Compound  Space group  System  Theory  Remark  Result
diamond cubic Si  Fd-3m  Al on Si's site next to Au on Si's site, charge 0, spin 1, about C3v symmetry, nucleus: Si with 3 Si at 2.34 to 2.36 Å and 1 Au at 2.42 Å, 2.42 Å from the atom with the most spin, mean of 3 alike  HSE06  the ground state is unsure  net unpaired spin inside the atomic Voronoi polyhedron 0.246 electrons; Ns↑ − Ns↓ in the atom's PAW sphere 0.009 electrons; local p-channel spin population (PAW-sphere projection) 0.093 electrons; d-orbital spin population in the atom's PAW sphere 0.004 electrons
amorphous Ga-Zn oxide (Ga:Zn = 1:2)  -  Zn atom (bonded to 5 O; 3.14 Å from the defect) at interstitial H (charge -1; as H on metal; nearest metals Zn at 1.6 Å, Zn at 1.7 Å, Zn at 2.3 Å, Zn at 2.5 Å and Ga at 2.9 Å)  LAK on r2SCAN geometries  such values missed their lab check; a learned potential made the glass; usually not the lowest form at this charge  ⁶⁷Zn NQCC (C_Q) 15.1 MHz
SiC (polytype 3C, space group F-43m, dopant Zn, C-site dopant occupancy 6.25%, concentration 3.0×10²¹ cm⁻³)  -  periodic dopants in charge state q = 0, undoped lattice parameters from r2SCAN, w/o SOC  r2SCAN  not checked against measurements; the valence band edge is ill-defined  computed ⟨EIB⟩ − EV of the lowest majority-spin gap impurity band 0.92 eV; computed lower edge of the lowest majority-spin in-gap impurity band relative to the VBM 0.72 eV; computed EIB,top − E_VBM for the lowest majority-spin in-gap impurity band 1.51 eV; occupancy of the lowest majority-spin impurity band in the band gap 100 %; localization on Zn of the lowest majority-spin impurity band in the gap 29 %; share of the lowest majority-spin impurity band in the gap residing on Zn's neighboring atoms 30 %
amorphous indium gallium oxide with an atomic In:Ga ratio of 2:1  -  O atom (bonded to 3 In and 1 Ga; 2.85 Å from the defect) at an O vacancy holding two H (charge +2; as one H on metal and a hydroxyl; the missing O was bonded to 1 In and 2 Ga; nearest metals Ga at 1.8 Å, Ga at 2.0 Å, In at 2.6 Å, In at 3.3 Å and In at 3.3 Å)  r2SCAN  not checked against measurements; a learned potential made the glass; includes a lasting rearrangement of the glass; without the cell's charged background, about 0.2 eV higher per unit of positive charge; with the core hole its sign may differ  initial-state O 1s binding energy relative to the average for oxygen in the defect-free film 0.45 eV; initial-state O 1s core-level binding energy shift relative to the same atom in the defect-free structure 0.20 eV
amorphous In-Zn oxide (In:Zn = 2:1)  -  hydroxyl's O at interstitial H (charge +1)  LAK ΔSCF on r2SCAN geometries  a learned potential made the glass; without the cell's charged background, about 0.2 eV higher per unit of positive charge; some sites aren't minima in HSE06; some sites include a lasting rearrangement of the glass  O 1s ⟨ΔEb⟩ over 32 sites (zero at the mean O binding energy of the film without defects) 1.67 eV; O 1s BE shift vs. the defect-free film's O mean (lowest of 32 sites) 1.02 eV; O 1s core-level binding energy shift relative to the O average in the defect-free film (maximum over 32 sites) 2.41 eV; average O 1s chemical shift for oxygen bonded to 2 In (5 sites, relative to the mean oxygen binding energy in the defect-free film) 1.22 eV; mean O 1s binding-energy shift of the 10 sites coordinated by 2 In and 1 Zn, referenced to the mean for O in the defect-free film 1.79 eV; average O 1s chemical shift for oxygen bonded to 3 In (10 sites, relative to the mean oxygen binding energy in the defect-free film) 1.74 eV
amorphous Ga-Zn oxide (Ga:Zn = 1:1)  -  Zn atom (bonded to 4 O; 3.92 Å from the defect) at interstitial H (charge -1; as H on metal; nearest metals Zn at 1.6 Å, Zn at 1.8 Å, Ga at 2.9 Å, Zn at 3.2 Å and Zn at 3.3 Å)  LAK on r2SCAN geometries  such values missed their lab check; a learned potential made the glass; usually not the lowest form at this charge  ⁶⁷Zn NQCC (C_Q) 16.5 MHz
amorphous InGaZnO_x (In/Ga/Zn molar ratio 10/1/1)  -  In atom (bonded to 5 O; 2.57 Å from the defect) at interstitial H (charge +1; as a hydroxyl; nearest metals In at 2.5 Å, In at 2.6 Å, In at 2.6 Å, In at 2.8 Å and In at 3.1 Å)  LAK on r2SCAN geometries  such values missed their lab check, which had only other elements; a learned potential made the glass; includes a lasting rearrangement of the glass  ¹¹⁵In C_Q 340 MHz
bixbyite indium(III) oxide  -  nearest-neighbor N_O–Ga_In pair, charge +3, spin 1, on the In site with 6 O at a mean 2.19 Å, about C1 symmetry, nucleus: In with 6 O at 2.09 to 2.44 Å, 3.3 Å from the atom with the most spin  PBEsol on HSE06 geometries  the ground state is unsure  ¹¹⁵In nuclear quadrupole coupling constant 198 MHz; net unpaired spin inside the atomic Voronoi polyhedron 0.011 electrons